Calculations on hexagonal Re(0001)/cubic BeSe(111)A with r2SCAN+rVV10 (remark: this method failed a lab check: work of separation) yield a work per unit area to separate the interface into two free surfaces of 1.64 J/m². Calculations on orthorhombic LaRh(010)/hexagonal MoTe2(0001) with r2SCAN+rVV10 (remark: this method failed a lab check: work of separation) yield a work per unit area to separate the interface into two free surfaces of 0.775 J/m².